{"formula": "AlIn3AsSb3", "sg": "#25", "xc": "HSE06", "computed Eg^dir [eV]": 0.478}
{"formula": "LaAuSe2", "sg": "#12", "case": "at the lattice parameters of LaAuS2", "xc": "LDA", "computed Eg^dir [eV]": 1.099}
{"formula": "LiCaScF6", "sg": "#143", "xc": "PBEsol", "static relative permittivity": 16}
{"formula": "NaRhF6", "sg": "#148", "case": "(0001) plane strained biaxially by -0.8%", "xc": "r²SCAN+D3(BJ)", "DOS near EF (about ±0.2 eV) [states/eV per atom]": 0.679, "spin polarisation of the electronic states near the Fermi level [%]": -100, "maximum site-projected spin moment [Bohr magnetons]": 1.097, "strain energy [meV per atom]": 0.086, "average in-plane stress (tensile positive) [GPa]": -0.216}
{"formula": "NbZr3Ti2N6", "sg": "#164", "xc": "HSE06", "volume [Å^3/atom]": 11}
{"formula": "SrAlInSnO6", "sg": "#146", "case": "(11-20) plane strained biaxially by -2%", "xc": "PBEsol", "strain energy [meV per atom]": 7.558, "average in-plane stress (tensile positive) [GPa]": -4.334}
{"formula": "Ca2Rh3Ni", "sg": "#166", "case": "+1% strain applied along the [1-100] axis", "xc": "PBEsol", "lowest Γ-point phonon frequency excluding acoustic modes (imaginary reported as negative) [cm⁻¹]": 103.0}
{"formula": "ZrMo3Ge2", "sg": "#107", "xc": "r2SCAN", "formation energy [eV/atom]": -0.2}
{"formula": "Be2Zn2TeS3", "sg": "#8", "xc": "SevenNet-0 (machine-learned potential)", "formation energy [eV/atom]": -0.7}
{"formula": "Hf2Ta2CN2", "sg": "#44", "xc": "PBEsol", "B0 [GPa]": 266}
{"formula": "SrBiBS4", "sg": "#12", "xc": "r²SCAN+D3(BJ)", "remark": "doubtful: it includes the strain energy of another functional's geometry", "formation energy [eV/atom]": -1.1}
{"formula": "rhombohedral Sb", "case": "(10-10) plane strained biaxially by -3%", "xc": "HSE06", "computed energy band gap [eV]": 0.0, "measured": "unstrained Sb (amorphous): band gap = 0.1 eV"}